[DFT-PBEsol] K2PtCl4 in P4/mmm, S substituting for Cl, 1 in 16: net spin moment of the cell = 1 μB, largest spin moment on one atom = 0.304 μB
[DFT-PBE] NiAl5 in Cmmm, (100) surface, 3.9 Å film: surface energy = 1.06 J/m²
[r2SCAN+rVV10] monoclinic Ta2PdS2Se4 in #8: density of states within about 0.2 eV of the Fermi level = 0.128 states/eV per atom
[DFT-PBEsol] orthorhombic ordered Ge0.25Si0.75 in #26, In_Ge, substitution level 1/8: substitution energy = 1.14 eV
[DFT-HSE06] chalcopyrite SnZnSb2: calculated smallest direct gap = 0.503 eV [measured: band gap 0.4 eV (chalcopyrite)]
[DFT (LDA)] hexagonal NbSe2 in #194 (remark: doubtful: it includes the strain energy of another functional's geometry): formation energy = -0.90 eV per atom
[optB88-vdW] monoclinic ZrNbS2Te2 in #10, sheet, 1-layer: cleavage energy = 0.44 J/m²
[DFT-PBE] InGaPAs in R3m, (11-20) surface, 8.3 Å film: surface energy = 0.54 J/m²
[DFT-r2SCAN] hexagonal diamond Si in #194, neutral H_i, 36 atoms/cell: largest shift of a host atom = 0.424 Å
[AM05] body-centered cubic Nb (110) surface, 11.7 Å thick film (remark: doubtful: it includes the strain energy of another functional's geometry): surface energy = 2.32 J/m² [measured: Nb (Im-3m): mean surface energy 2.1 J/m² (high temperature, printed temperature unit doubtful)]
[DFT-PBE] rhombohedral NiCoSi4 in #166, neutral Ni_Si (4-fold site), 24-atom cell, μi = μi(pure element) (remark: doubtful: it includes the strain energy of another functional's geometry): formation energy = 0.79 eV
[DFT-PBEsol] orthorhombic Al2Ni in #71: formation energy = -0.40 eV per atom
[DFT-HSE06] Y2Sc2HfZrO10 in Cm (remark: doubtful: it includes the strain energy of another functional's geometry): energy of mixing from Y4HfZrO10 and Sc4HfZrO10 in the Amm2 structure = 15.35 meV/atom
[PBE+D3] CsKF2 in P4/mmm, (110) surface, 11.7 Å film: ionization potential = 4.93 eV
[DFT-r2SCAN] ScIn3O6 in R3, Ca substituting for Sc, 1 in 4: lattice constant a = 5.500 Å, lattice constant c = 14.63 Å, mean distance from the doped site to its 6 nearest neighbours = 2.313 Å, change in volume per atom = 1.555 %
[vdW-DF-cx] rhombohedral CdCl2 in #166, sheet, 1-layer: hole mass (harmonic mean over directions) = 1.098 m_e
[PBEsol+D3] cubic Na4K3CsSe4 in #215: hole mass (harmonic mean over directions) = 2.946 m_e, highest zone-centre vibration of the computed cell = 180.9 cm⁻¹
[DFT-PBE] Pd4Au3Ag2In3 in Imm2, (010) surface, 18.9 Å film: mean distance to the nearest neighbour = 2.849 Å, distance between the film's outermost nuclei = 16.68 Å, shortest distance between two atoms = 2.775 Å
[DFT-PBEsol] cubic Rh in #225: density of states within about 0.4 eV of the Fermi level = 1.370 states/eV per atom
[DFT-HSE06] Ga3As2Sb in I-4m2, (100) surface, 4.1 Å film: ionization potential = 5.22 eV
[DFT-PBEsol] tetragonal ZnCu2 (100) surface in #139, 3.9 Å thick film: surface energy = 1.69 J/m²
[PET-MAD-S 1.6 (machine-learned potential)] rhombohedral Ga13C2 in #166 (remark: without LO-TO splitting): highest zone-center phonon frequency = 752 cm⁻¹
[DFT-PBEsol] rhombohedral ordered Mg0.5Zn0.5O in #160: lattice constant a = 3.231 Å, lattice constant c = 31.52 Å
[optB88-vdW] rhombohedral MoSeTe in #160: calculated smallest direct gap = 1.321 eV